crystal & space group & experiment & method & computed electronic band gap [eV] \\
\hline
NaGaO2 & I-42d & - & evGW0 & 5.98 \\
monoclinic ordered KBr0.5Cl2.5 & C2/m & - & r2SCAN+rVV10 & 2.40 \\
monoclinic SnPbS2 & P2_1/m & SnPbS2 (Pnma): optical gap 1.05 eV & HSE06 & 1.21 \\
rhombohedral NbRbO3 & R3m & - & HSE06 & 4.01 \\
HfZrSn2O8 & P2 & - & r²SCAN & 3.82 \\
rhombohedral BiCl3 & R-3c & - & r2SCAN+D4 & 2.60 \\
monoclinic CuBi2KS4 & C2/m & - & DD-r2SCANH with spin-orbit coupling & 1.34 \\
trigonal GaNH6 & P-3 & - & HSE06+D3 & 6.43 \\